Crystal  Space group  Functional  Result
Ba2Sr2As2O  I4/mmm  r²SCAN+rVV10  √⟨u²⟩ per Cartesian component for Ba at 298 K 0.115 angstrom; √⟨u²⟩ per Cartesian component for Sr at 298 K 0.103 angstrom; √⟨u²⟩ per Cartesian component for As at 298 K 0.100 angstrom; √⟨u²⟩ per Cartesian component for O at 298 K 0.113 angstrom
zinc platinum fluoride (ZnPtF6)  P-31c  DFT (r2SCAN)  √⟨u²⟩ per Cartesian component for Zn at 298 K 0.089 angstrom; √⟨u²⟩ per Cartesian component for Pt at 298 K 0.075 angstrom; √⟨u²⟩ per Cartesian component for F at 298 K 0.109 angstrom
lanthanum osmium oxide (La3OsO7)  Cmcm  DFT (r2SCAN)  √⟨u²⟩ per Cartesian component for La at 298 K 0.081 angstrom; √⟨u²⟩ per Cartesian component for Os at 298 K 0.056 angstrom; √⟨u²⟩ per Cartesian component for O at 298 K 0.096 angstrom
Ni5Al3  Cmmm  DFT (r2SCAN)  √⟨u²⟩ per Cartesian component for Ni at 298 K 0.068 angstrom; √⟨u²⟩ per Cartesian component for Al at 298 K 0.070 angstrom
BiSbS3  Pnma  r²SCAN+rVV10  √⟨u²⟩ per Cartesian component for Bi at 298 K 0.133 angstrom; √⟨u²⟩ per Cartesian component for Sb at 298 K 0.133 angstrom; √⟨u²⟩ per Cartesian component for S at 298 K 0.131 angstrom
MnPdGe  P-62m  DFT (r2SCAN)  √⟨u²⟩ per Cartesian component for Mn at 298 K 0.102 angstrom; √⟨u²⟩ per Cartesian component for Pd at 298 K 0.111 angstrom; √⟨u²⟩ per Cartesian component for Ge at 298 K 0.100 angstrom
Ba3Sc2O5S  P4/mmm  DFT (r2SCAN)  √⟨u²⟩ per Cartesian component for Ba at 298 K 0.089 angstrom; √⟨u²⟩ per Cartesian component for Sc at 298 K 0.071 angstrom; √⟨u²⟩ per Cartesian component for O at 298 K 0.097 angstrom; √⟨u²⟩ per Cartesian component for S at 298 K 0.121 angstrom
Mn2Mo3O8  P63mc  r²SCAN+U  √⟨u²⟩ per Cartesian component for Mn at 298 K 0.076 angstrom; √⟨u²⟩ per Cartesian component for Mo at 298 K 0.058 angstrom; √⟨u²⟩ per Cartesian component for O at 298 K 0.075 angstrom
barium calcium indium arsenide (Ba2CaIn2As4)  C2/m  r²SCAN+rVV10  √⟨u²⟩ per Cartesian component for Ba at 298 K 0.113 angstrom; √⟨u²⟩ per Cartesian component for Ca at 298 K 0.111 angstrom; √⟨u²⟩ per Cartesian component for In at 298 K 0.107 angstrom; √⟨u²⟩ per Cartesian component for As at 298 K 0.104 angstrom
LiB(OH)4  Pbca  DFT (r2SCAN)  √⟨u²⟩ per Cartesian component for Li at 298 K 0.118 angstrom; √⟨u²⟩ per Cartesian component for H at 298 K 0.157 angstrom; √⟨u²⟩ per Cartesian component for B at 298 K 0.096 angstrom; √⟨u²⟩ per Cartesian component for O at 298 K 0.113 angstrom
La2GeO4(CO3)  P-1  DFT (r2SCAN)  √⟨u²⟩ per Cartesian component for La at 298 K 0.078 angstrom; √⟨u²⟩ per Cartesian component for Ge at 298 K 0.068 angstrom; √⟨u²⟩ per Cartesian component for C at 298 K 0.082 angstrom; √⟨u²⟩ per Cartesian component for O at 298 K 0.099 angstrom
Rh-Hg compound RhHg2  P4/mmm  DFT (r2SCAN)  √⟨u²⟩ per Cartesian component for Rh at 298 K 0.080 angstrom; √⟨u²⟩ per Cartesian component for Hg at 298 K 0.106 angstrom
LaMo3(BO3)4  R32  r²SCAN+U  √⟨u²⟩ per Cartesian component for La at 298 K 0.086 angstrom; √⟨u²⟩ per Cartesian component for Mo at 298 K 0.068 angstrom; √⟨u²⟩ per Cartesian component for B at 298 K 0.080 angstrom; √⟨u²⟩ per Cartesian component for O at 298 K 0.102 angstrom
barium bismuth scandium oxide (Ba2BiScO6)  Fm-3m  DFT (r2SCAN)  √⟨u²⟩ per Cartesian component for Ba at 298 K 0.082 angstrom; √⟨u²⟩ per Cartesian component for Bi at 298 K 0.051 angstrom; √⟨u²⟩ per Cartesian component for Sc at 298 K 0.062 angstrom; √⟨u²⟩ per Cartesian component for O at 298 K 0.102 angstrom
Y2Te2S  Ibam  r²SCAN+rVV10  √⟨u²⟩ per Cartesian component for Y at 298 K 0.103 angstrom; √⟨u²⟩ per Cartesian component for Te at 298 K 0.102 angstrom; √⟨u²⟩ per Cartesian component for S at 298 K 0.117 angstrom
ZnNiCoF6  P-31c  r²SCAN+U  √⟨u²⟩ per Cartesian component for Zn at 298 K 0.084 angstrom; √⟨u²⟩ per Cartesian component for Ni at 298 K 0.073 angstrom; √⟨u²⟩ per Cartesian component for Co at 298 K 0.082 angstrom; √⟨u²⟩ per Cartesian component for F at 298 K 0.095 angstrom
lanthanum scandium sulfide (LaSc3S6)  P2_1/m  DFT (r2SCAN)  √⟨u²⟩ per Cartesian component for La at 298 K 0.078 angstrom; √⟨u²⟩ per Cartesian component for Sc at 298 K 0.088 angstrom; √⟨u²⟩ per Cartesian component for S at 298 K 0.084 angstrom
half-Heusler HfCoBi  -  DFT (r2SCAN)  √⟨u²⟩ per Cartesian component for Hf at 298 K 0.065 angstrom; √⟨u²⟩ per Cartesian component for Co at 298 K 0.066 angstrom; √⟨u²⟩ per Cartesian component for Bi at 298 K 0.064 angstrom
γ-Ca2SiO4  Pnma  DFT (r2SCAN)  √⟨u²⟩ per Cartesian component for Ca at 298 K 0.081 angstrom; √⟨u²⟩ per Cartesian component for Si at 298 K 0.067 angstrom; √⟨u²⟩ per Cartesian component for O at 298 K 0.083 angstrom
Ba3Te2Se  P-3m1  r²SCAN+rVV10  √⟨u²⟩ per Cartesian component for Ba at 298 K 0.108 angstrom; √⟨u²⟩ per Cartesian component for Te at 298 K 0.109 angstrom; √⟨u²⟩ per Cartesian component for Se at 298 K 0.110 angstrom
YAgTeSe  P2_1  r²SCAN+rVV10  √⟨u²⟩ per Cartesian component for Ag at 298 K 0.160 angstrom; √⟨u²⟩ per Cartesian component for Y at 298 K 0.104 angstrom; √⟨u²⟩ per Cartesian component for Te at 298 K 0.106 angstrom; √⟨u²⟩ per Cartesian component for Se at 298 K 0.107 angstrom
calcium zinc tungsten nitride (CaZn2WN4)  Pmn2_1  DFT (r2SCAN)  √⟨u²⟩ per Cartesian component for Ca at 298 K 0.095 angstrom; √⟨u²⟩ per Cartesian component for Zn at 298 K 0.083 angstrom; √⟨u²⟩ per Cartesian component for W at 298 K 0.062 angstrom; √⟨u²⟩ per Cartesian component for N at 298 K 0.084 angstrom
BaCa2MgSi2O8  P-3  DFT (r2SCAN)  √⟨u²⟩ per Cartesian component for Ba at 298 K 0.089 angstrom; √⟨u²⟩ per Cartesian component for Ca at 298 K 0.086 angstrom; √⟨u²⟩ per Cartesian component for Mg at 298 K 0.071 angstrom; √⟨u²⟩ per Cartesian component for Si at 298 K 0.063 angstrom; √⟨u²⟩ per Cartesian component for O at 298 K 0.092 angstrom
nickel vanadium oxide (NiVO3)  P-1  r²SCAN+U  √⟨u²⟩ per Cartesian component for Ni at 298 K 0.064 angstrom; √⟨u²⟩ per Cartesian component for V at 298 K 0.060 angstrom; √⟨u²⟩ per Cartesian component for O at 298 K 0.070 angstrom
NiAs-type CoSb  P63/mmc  DFT (r2SCAN)  √⟨u²⟩ per Cartesian component for Co at 298 K 0.074 angstrom; √⟨u²⟩ per Cartesian component for Sb at 298 K 0.071 angstrom
Ni2Mo3O8  P63mc  r²SCAN+U  √⟨u²⟩ per Cartesian component for Ni at 298 K 0.069 angstrom; √⟨u²⟩ per Cartesian component for Mo at 298 K 0.055 angstrom; √⟨u²⟩ per Cartesian component for O at 298 K 0.071 angstrom
Zn2CoWO6  R3  r²SCAN+U  √⟨u²⟩ per Cartesian component for Zn at 298 K 0.107 angstrom; √⟨u²⟩ per Cartesian component for Co at 298 K 0.073 angstrom; √⟨u²⟩ per Cartesian component for W at 298 K 0.062 angstrom; √⟨u²⟩ per Cartesian component for O at 298 K 0.083 angstrom
Al6(BO3)5F3  P63/m  DFT (r2SCAN)  √⟨u²⟩ per Cartesian component for Al at 298 K 0.057 angstrom; √⟨u²⟩ per Cartesian component for B at 298 K 0.061 angstrom; √⟨u²⟩ per Cartesian component for O at 298 K 0.065 angstrom; √⟨u²⟩ per Cartesian component for F at 298 K 0.071 angstrom
eveite (Mn2(AsO4)(OH))  -  r²SCAN+U  √⟨u²⟩ per Cartesian component for Mn at 298 K 0.095 angstrom; √⟨u²⟩ per Cartesian component for H at 298 K 0.174 angstrom; √⟨u²⟩ per Cartesian component for As at 298 K 0.078 angstrom; √⟨u²⟩ per Cartesian component for O at 298 K 0.109 angstrom
Mg2SnSiP4  I-4  DFT (r2SCAN)  √⟨u²⟩ per Cartesian component for Mg at 298 K 0.108 angstrom; √⟨u²⟩ per Cartesian component for Sn at 298 K 0.090 angstrom; √⟨u²⟩ per Cartesian component for Si at 298 K 0.086 angstrom; √⟨u²⟩ per Cartesian component for P at 298 K 0.093 angstrom
V-Mo compound VMo3  Fm-3m  DFT (r2SCAN)  √⟨u²⟩ per Cartesian component for V at 298 K 0.059 angstrom; √⟨u²⟩ per Cartesian component for Mo at 298 K 0.054 angstrom
MgSb2O4  P42/mbc  DFT (r2SCAN)  √⟨u²⟩ per Cartesian component for Mg at 298 K 0.090 angstrom; √⟨u²⟩ per Cartesian component for Sb at 298 K 0.094 angstrom; √⟨u²⟩ per Cartesian component for O at 298 K 0.108 angstrom